Simulation summary

1. HfGeO4 in P21212, neutral antisite Ge on the Hf sublattice, 24-atom cell, μ_i = μ_i(pure element): r2SCAN meta-GGA (remark: doubtful) E_f 6.26 eV
2. In2Cu2PdPtZr2 in P-4m2, neutral antisite Zr on the Pt sublattice, 32-atom cell, μ_i = μ_i(pure element): BLYP (remark: doubtful: it includes the strain energy of another functional's geometry) E_f 3.63 eV
3. AlYGe in I4/mmm, neutral Al vacancy, 30-atom cell, μ_i = μ_i(pure element): r2SCAN+rVV10 E_f 0.32 eV
4. FeTiSi in Pnma, neutral Fe vacancy, 24-atom cell, μ_i = μ_i(pure element): BEEF-vdW (remark: doubtful: it includes the strain energy of another functional's geometry) E_f 1.94 eV
5. WTi3GeSi7 in P2, neutral Ti vacancy (next to 10 Si, 2 Ti and 2 W), 36-atom cell, μ_i = μ_i(pure element): r2SCAN+SOC (remark: doubtful: it includes the strain energy of another functional's geometry) E_f 3.79 eV
6. WMo4N5 in P-6m2, neutral Mo vacancy (site 1 of 2), 40-atom cell, from the pure elements: DFT (PBEsol) E_f -0.01 eV
7. CuIr2Sc3 in P4/mmm, neutral antisite Ir on the Sc sublattice (14-fold site), 24-atom cell, μ_i = μ_i(pure element): SOGGA (remark: doubtful: it includes the strain energy of another functional's geometry) E_f 1.87 eV
8. Sn4MnMg in Fmmm, neutral Mn vacancy, 24-atom cell, μ_i = μ_i(pure element): r2SCAN+rVV10 E_f 0.92 eV
9. CuMoZr2 in Fm-3m, neutral Zr vacancy, 32-atom cell, μ_i = μ_i(pure element): HSE06 hybrid DFT (remark: doubtful: it includes the strain energy of another functional's geometry) E_f 3.70 eV
10. SnGe5 in P3m1, neutral antisite Ge on the Sn sublattice (site 1 of 2), in the tin-rich limit, using a cell of 48 atoms: DFT (PBEsol) E_f -0.22 eV
11. Ba2TiTaO6 in Fm-3m, neutral Ti vacancy, 40-atom cell, from the pure elements: DFT (PBEsol) E_f 5.52 eV
12. Sc3Sb2Te in P63/mmc, neutral antisite Te on the Sc sublattice (next to 6 Sb), 48-atom cell, μ_i = μ_i(pure element): r2SCAN+SOC (remark: doubtful: it includes the strain energy of another functional's geometry) E_f 5.16 eV
13. PdCeSb2 in P4/nmm, neutral antisite Pd on the Sb sublattice (8-fold site), 32-atom cell, μ_i = μ_i(pure element): rev-vdW-DF2 (remark: doubtful: it includes the strain energy of another functional's geometry) E_f 0.39 eV
14. Ni2PdS4 in I41/amd, neutral Ni vacancy, 28-atom cell, μ_i = μ_i(pure element): PET-OMat-S (machine-learned potential) E_f 2.77 eV
15. Al4RhYGe2 in R-3m, neutral antisite Al on the Ge sublattice, 32-atom cell, μ_i = μ_i(pure element): r2SCAN+SOC E_f 1.49 eV
16. PdPt2 in I4/mmm, neutral Pt vacancy, in the palladium-rich limit, using a cell of 27 atoms: PET-OMat-S (machine-learned potential) E_f 0.93 eV
17. NiSc7Br12 in R-3, neutral Br vacancy (site 2 of 2), 40-atom cell, μ_i = μ_i(pure element): HSE06 hybrid DFT (remark: doubtful: it includes the strain energy of another functional's geometry) E_f 3.72 eV
18. SnGaPt4 in P4/mmm, neutral antisite Pt on the Ga sublattice, 24-atom cell, μ_i = μ_i(pure element): r2SCAN meta-GGA E_f 2.97 eV
19. AgPd3 in Cmmm, neutral Ag vacancy, in the silver-rich limit, using a cell of 32 atoms: PET-MAD-S 1.6 (machine-learned potential) E_f 1.34 eV
20. CuPdBa2P2 in P-6m2, neutral O interstitial defect, 24-atom cell, μ_i = μ_i(pure element): DFT (PBEsol) E_f -3.05 eV
21. SnGaPd2Sr in P4/nmm, neutral Pd vacancy (4-fold site), 30-atom cell, μ_i = μ_i(pure element): DFT (PBEsol) E_f 1.13 eV
22. Al2Ni2RhIrTi2 in P-4m2, neutral Al vacancy, 32-atom cell, μ_i = μ_i(pure element): r2SCAN+rVV10 E_f 3.09 eV
23. Zr2VAl3 in R-3m, neutral V-on-Al antisite, 24-atom cell, from the pure elements: r2SCAN+D3(BJ)-ATM+SOC (remark: doubtful: it includes the strain energy of another functional's geometry) E_f 0.94 eV
24. Ti5WC4Si2 in P3m1, neutral Si vacancy (next to 3 Ti and 3 W), 48-atom cell, μ_i = μ_i(pure element): r2SCAN+SOC (remark: doubtful: it includes the strain energy of another functional's geometry) E_f 1.76 eV
25. Co2NiCuAl4 in P4/mmm, neutral Al vacancy, 32-atom cell, from the pure elements: N12 (remark: doubtful: it includes the strain energy of another functional's geometry) E_f 3.03 eV
26. Ag4Ti3 in I4/mmm, neutral Ag vacancy (next to 9 Ag and 5 Ti), in the silver-rich limit, using a cell of 35 atoms: optB88-vdW (remark: doubtful: it includes the strain energy of another functional's geometry) E_f 1.06 eV
27. GaIn5Se3S3 in P1, neutral In self-interstitial, 36-atom cell, μ_i = μ_i(pure element): PET-OMat-S+D3(BJ) (machine-learned potential) E_f 1.11 eV
28. Ga8PAs7 in Fmm2, neutral antisite P on the As sublattice (site 1 of 3), 32-atom cell, μ_i = μ_i(pure element): DFT-LDA (remark: doubtful: it includes the strain energy of another functional's geometry) E_f -0.08 eV
29. WSi4C5 in R3m, neutral Si vacancy (site 2 of 4), 40-atom cell, μ_i = μ_i(pure element): DFT (PBEsol) E_f 6.79 eV
30. Al2In3P2As3 in Imm2, neutral antisite As on the Al sublattice (next to 4 As), 30-atom cell, μ_i = μ_i(pure element): WC (remark: doubtful: it includes the strain energy of another functional's geometry) E_f 2.26 eV
31. Y4Se5Te in C2/m, neutral Se vacancy (site 2 of 3), 30-atom cell, μ_i = μ_i(pure element): r2SCAN+rVV10 E_f 3.62 eV
32. Zn6CuIr in Pmm2, neutral antisite Ir on the Zn sublattice (site 3 of 4), 32-atom cell, μ_i = μ_i(pure element): HSE06 hybrid DFT (remark: doubtful: it includes the strain energy of another functional's geometry) E_f 0.11 eV